DFT results

1. Rb9In4As7 (P-1), temperature: 400: r2SCAN+rVV10 lattice thermal conductivity along the most conductive direction at 400 K (BTE, r2SCAN) 0.35 W/mK, Tr(κL)/3 of the isotopically pure material at 400 K (BTE, r2SCAN functional) 0.32 W/mK, fractional four-phonon contribution to the inverse lifetime of heat-carrying phonons at 400 K from Boltzmann transport theory at the r2SCAN level 17.1 %, thermal-conductivity-weighted median phonon mean free path at 400 K from r2SCAN BTE calculations 9.5 nm, lattice thermal conductivity along the a axis at 400 K from the Boltzmann transport equation with r2SCAN 0.34 W/mK, κ_lat,b (400 K, BTE, r2SCAN) 0.30 W/mK
2. MgO (Fm-3m), temperature: 400, grain: 20: r2SCAN lattice thermal conductivity along the most conductive direction at 400 K (BTE, r2SCAN) 41.32 W/mK, Tr(κL)/3 of the isotopically pure material at 400 K (BTE, r2SCAN functional) 45.19 W/mK, fractional four-phonon contribution to the inverse lifetime of heat-carrying phonons at 400 K from Boltzmann transport theory at the r2SCAN level 14.4 %, thermal-conductivity-weighted median phonon mean free path at 400 K from r2SCAN BTE calculations 26.6 nm, lattice thermal conductivity along the a axis at 400 K from the Boltzmann transport equation with r2SCAN 41.32 W/mK, κ_lat,b (400 K, BTE, r2SCAN) 41.32 W/mK